DFT results

[r2SCAN] orthorhombic ordered ScGa₀.₅Al₁.₅ [Fmmm]: L* value = 76, redness (a*) = 4, color parameter b* = -2, C* = 4